With AM05, we obtain for strontium-site calcium (CaSr) in tetragonal SrCuO₂ (1 of 8 replaced) a density of states within about 0.4 eV of the Fermi level of 0.254 states/eV per atom.
With r2SCAN meta-GGA, we obtain for gadolinium-site europium (EuGd) in M-type gadolinium orthotantalate [C2/c] (1 of 4 replaced) a net spin moment of the cell of 27 μB and a largest spin moment on one atom of 6.751 μB.
Calculations on a neutral antimony interstitial (Sbᵢ) in monoclinic Ga₃AlAs₂Sb₂ [Pm] (vs. pure elements, 32 atoms/cell) with DFT-LDA (remark: doubtful: it includes the strain energy of another functional's geometry) yield a formation energy of 2.39 eV.
With HSE06 hybrid DFT, we obtain for triclinic In₂Al₁₀P₄Bi₃As₅ [P1] a calculated band gap of 1.48 eV.
With HSEsol, we obtain for an ultrathin sheet of trigonal Zr₃SSe₅ [P31m] (number of layers: 2) a calculated smallest direct gap of 1.892 eV.
Calculations on a neutral interstitial oxygen atom (Oᵢ) in trigonal Sc₂Se [P-3m1] (periodic cell with 27 atoms) with HSE06 hybrid DFT yield a density of states within about 0.4 eV of the Fermi level of 0.711 states/eV per atom.
With EAM (force field), we obtain for a (001)-oriented surface of fcc aluminium (12.0 Å thick film) a surface energy of 0.94 J/m2. Experiment gives Al (fcc, Fm-3m) a mean surface energy of 1.169 J/m² (polycrystal, ultrasonic measurement).
Calculations on a neutral vacancy on the niobium sublattice (VNb) in rhombohedral Nb₂CSb [R-3m] (vs. pure elements, 28 atoms/cell) with HSE06 hybrid DFT (remark: doubtful: it includes the strain energy of another functional's geometry) yield a formation energy of 2.30 eV.